LaPdGa in C2/m was studied in DFT-LDA (remark: doubtful: it includes the strain energy of another functional's geometry), where its formation energy equals -0.8 eV/atom.